{"formula": "Cs2B4O5(OH)4·H2O", "sg": "#2", "xc": "r2SCAN shifted to the HSE06 gap", "direct optical absorption onset E_onset at 1 μm⁻¹ [eV]": 7.42, "calculated absorption onset relative to the band gap [eV]": 0.51, "direct optical absorption onset E_onset at 10 μm⁻¹ [eV]": 8.75, "589 nm absorption coefficient due to k-conserving transitions [per μm]": 0.00, "theoretical maximum power conversion efficiency of a 0.5 μm thick solar cell from direct absorption [%]": 0.0}